DFT results

At the HSE06 level, the silicon–silicon complex (Si_As–Si_As) in zinc-blende GaAs (space group F4̄3m) (charge -1, spin 1/2, about C2v symmetry, nucleus: As with 4 Ga at 2.45 to 2.46 Å, 8.05 Å from the atom with the most spin, mean of 2 alike) (remark: probably depends on the cell's size; the isotropic part lacks core polarization; in a test radical the isotropic part was over 25% off the all-electron value) shows an isotropic ⁷⁵As hyperfine coupling a of 1.61 MHz and an axial ⁷⁵As hyperfine coupling b (A∥ = a + 2b) of 8.29 MHz.